DFT results

## La6(NH2)2As5 (C2/m)
r2SCAN+D4 results
volume: 21.7 Å³/atom

## Au3Co2Ta3 (#10)
r²SCAN results
shear modulus: 56 GPa
Young's modulus: 154 GPa

## In2SbTe (#160)
r2SCAN+rVV10 results
volume: 34.8 Å³/atom

## Hf5P10Th2U2(010) slab (#2)
r²SCAN results
work function: 4.03 eV

## Co2NiPt3 (P21/m), (010) surface
r²SCAN results
surface energy: 2.16 J/m2

## Cd12InNTe15Zn3 (#160)
HSE06 results
theoretical least direct gap: 1.16 eV
density: 5.74 g/cm³
energy above competing phases: 62 meV/atom

## ordered Ba0.2Ca0.8O (#166), nitrogen dopant on an oxygen site (N_O)
r2SCAN, against HSE06's band edges results
defect's donor level, below the conduction-band bottom: 2.64 eV
defect's acceptor level, above the valence-band top: 2.20 eV
depth of N's deepest level: 1.54 eV

## As2BaTh (#194)
r²SCAN results
formation energy: -1.59 eV/atom

## Dy8O27Si8(11-1) slab (#10)
r²SCAN results
surface energy: 1.12 J/m2

## As4Ga10Ge5P16Zn5 (#82)
r²SCAN results
volume: 20.6 Å³/atom

## La2Tm3Ru2 (P-1), (2-10) surface
PBEsol results
work function: 3.03 eV

## H2KO4V (#19), start: r²SCAN
G0W0@r2SCAN results
least direct gap by G0W0 from r2SCAN: 6.78 eV
excess of the least direct gap over the band gap by G0W0 from r2SCAN: 0.03 eV

## famatinite (Cu3S4Sb)
HSE06 results
net magnetic moment: 0.00 μB/atom

## As2Ga2S2Yb3 (#166)
r²SCAN results
density: 7.30 g/cm³
energy above competing phases: 31 meV/atom
cohesive energy: 4.11 eV/atom

## NiPd2Ta (#139)
r²SCAN results
shear modulus: 97 GPa
Young's modulus: 256 GPa

## MoScW2 (#129)
r²SCAN results
volume: 17.6 Å³/atom

## Bi4CsNi4Te2Y5 (#164)
r2SCAN+rVV10 results
volume: 26.3 Å³/atom

## Ca7Co4N12Na5 (#6), neutral nitrogen vacancy (V_N), N-rich limit
r²SCAN results
formation energy: 0.40 eV

## In2Se3 (#157)
r2SCAN+rVV10 results
net magnetic moment: 0.00 μB/atom

## YAP (AlO3Y), silicon dopant on an aluminum site (Si_Al)
the study of a defect (r2SCAN, against HSE06's band edges) results
defect's formation energy in mid-gap, under the growth that favours it: 0.65 eV

## AgBaCuSe2 (#62)
r²SCAN results
density: 6.50 g/cm³
energy above competing phases: -1 meV/atom
cohesive energy: 3.82 eV/atom

## K2MgSn (P21/m)
r²SCAN results
net magnetic moment: 0.00 μB/atom

## Ba4O12TiZr3(100) slab (#229)
HSE06, as a correction to r2SCAN+rVV10 results
remark: from the mean of two faces 2.2 eV apart
ionisation energy by HSE06: 5.49 eV
electron affinity by HSE06: 1.33 eV

## Br4NaY (#13)
r²SCAN results
net magnetic moment: 0.00 μB/atom